Computed values

compound & system & method & remark & result \\
\hline
a free-standing (011) film of 10 cation layers cut from polar orthorhombic (Pca21) HfO2 & polar axis c, bare & r2SCAN+rVV10 & not checked against measurements; it may have no barrier to the lower form; only metastable & mean bond length in cation plane 7 from the P+ surface 2.114 Å; mean bond length in cation plane 8 from the P+ surface 2.119 Å; mean bond length in cation plane 9 from the P+ surface 2.121 Å; mean bond length in cation plane 10 from the P+ surface 2.077 Å \\
isolated slab with 8 metal-atom layers built from bulk P21/c Hf$_{0.5}$Zr$_{0.5}$O$_{2}$ in the ($\bar{1}$11) orientation & ordering: alternating Hf/Zr planes, in-plane lattice: relaxed, areas: as cut, adsorbates: none & r2SCAN+rVV10 & not checked against measurements & mean cation–anion bond length in cation layer 7 (numbered from the higher-vacuum-level side) 2.131 Å; mean cation–anion bond length in cation layer 8 (numbered from the higher-vacuum-level side) 2.110 Å \\
freestanding ZrO$_{2}$ membrane with (011) faces and 12 cation layers, derived from the polar oIII polymorph (Pca2_1) & polar direction c, 38 Å² surface cell with 1 H⁺ attached to the negative face and 1 OH⁻ to the positive face & r2SCAN+rVV10 & not checked against measurements & mean bond length in cation plane 7 from the P+ surface 2.148 Å; mean bond length in cation plane 8 from the P+ surface 2.148 Å; mean bond length in cation plane 9 from the P+ surface 2.147 Å; mean bond length in cation plane 10 from the P+ surface 2.146 Å; mean bond length in cation plane 11 from the P+ surface 2.154 Å; mean bond length in cation plane 12 from the P+ surface 2.095 Å \\